Formula, Space group, Functional, Remark, Mixing energy relative to Cs2CdGeO4 and Cs2CdGeS4 in the I-4 structure [meV/atom]
Cs2CdGeS2O2, C2, SCAN+rVV10, doubtful: it includes the strain energy of another functional's geometry, 55.06